1. NiNa<sub>2</sub>O<sub>6</sub> (R-3), on the lattice of Na2PdO6: PBE magnetization M 0.17 μ_B/atom